DFT results

## baddeleyite-type hafnium oxide, O interstitial, net spin moment: 0 μB for charge 0, 1 μB for charge -1
HISS results
remark: a lower electronic state was found; one charge is never the lowest (negative U); one vibration describes it poorly; the host also self-traps holes; from an extrapolated curve; such barriers missed their lab check, and real ones can be far lower
Marcus barrier for valence-band hole capture by the -1 charge state: 0.01 eV